Computed values

| compound | system | theory | result |
|---|---|---|---|
| α-cristobalite SiO₂(101) slab terminated by 4.9 single Si–OH groups per nm² of surface | etch step (*O)3Si(SH) + HF(g) + H2O(g) → (*O)3SiF + H2O(g) + H2S(g) (HF replacing SH, with H2O as the proton's relay), 1.63 nm² supercell | r²SCAN+rVV10 | zero-point energy correction to the barrier relative to the adsorbed reactant -0.05 eV; zero-point energy correction to the TS energy with respect to the isolated reactants 0.13 eV; ΔE_ZPE (coadsorption of both molecules, before reaction) 0.18 eV; zero-point contribution to ΔE_rxn from separated reactants to separated products -0.03 eV |
| clean Si(001)-2×1 at an in-plane strain of +3.0% | reaction SiH3CH3(g) → SiH2CH3* + H* (dissociative adsorption) at the two atoms of one dimer (bare Si and bare Si), surface cell area 2.51 nm² | r²SCAN+rVV10 | ZPE correction to the activation barrier, relative to the adsorbed state -0.01 eV; ZPE correction to the transition state energy, referenced to the separated reactants 0.01 eV; zero-point energy correction to the adsorption energy before reaction 0.02 eV; zero-point energy correction to the reaction energy from the separated reactants to the product 0.05 eV |